Crystal	Space group	Case	Functional	Result	measured
CdCl2-type nickel chloride	R-3m, no. 166	-4.5% biaxial strain parallel to (0001)	MACE-MPA-0+D3(BJ) (machine-learned potential)	lowest zone-centre optic mode frequency (negative when imaginary) 155.6 cm^-1	-
scandium aluminate	Imma, no. 74	-	SevenNet-0 (machine-learned potential)	lowest zone-centre optic mode frequency (negative when imaginary) -88.31 cm^-1	-
L12 InAg3	-	+1.5% biaxial strain parallel to (110)	DFT (PBEsol)	lowest zone-centre optic mode frequency (negative when imaginary) 90.31 cm^-1	-
rhombohedral bismuth	R-3m, no. 166	P = 6 GPa	SevenNet-l3i5 (machine-learned potential)	lowest zone-centre optic mode frequency (negative when imaginary) 52.66 cm^-1	-
ScAl3C3	P63/mmc	+1% uniaxial strain along [0001]	DFT-LDA	lowest zone-centre optic mode frequency (negative when imaginary) 49.86 cm^-1	-
LaScHf2O7	C2	-	MACE-MPA-0+D3(BJ) (machine-learned potential)	lowest zone-centre optic mode frequency (negative when imaginary) 44.37 cm^-1	-
Mg6Se5Te	P3m1, no. 156	-	SevenNet-0 (machine-learned potential)	lowest zone-centre optic mode frequency (negative when imaginary) 29.57 cm^-1	-
GaAlBi2	P3m1	-2.4% uniaxial strain along [0001]	DFT (PBEsol)	lowest zone-centre optic mode frequency (negative when imaginary) 21.38 cm^-1	-
GeTeO4	Cmmm, no. 65	-	MACE-MPA-0 (machine-learned potential)	lowest zone-centre optic mode frequency (negative when imaginary) -163.0 cm^-1	-
TaNbP2	Pc	+1% biaxial strain in the (001) plane	DFT (PBEsol)	lowest zone-centre optic mode frequency (negative when imaginary) 134.2 cm^-1	-
calcium iodide	Pnnm, no. 58	uniaxial strain ε = +1.6% along [010]	DFT (PBEsol)	lowest zone-centre optic mode frequency (negative when imaginary) 33.94 cm^-1; ⟨ε_∞⟩ 3.981; mean long-wavelength refractive index 1.995	unstrained CaI2 (P-3m1): refractive index = 1.8 (at 410 nm)
ordered In0.5Ga0.5N	P3m1, no. 156	uniaxial strain ε = +1.5% along [1-100]	r2SCAN meta-GGA	lowest zone-centre optic mode frequency (negative when imaginary) 107.3 cm^-1	-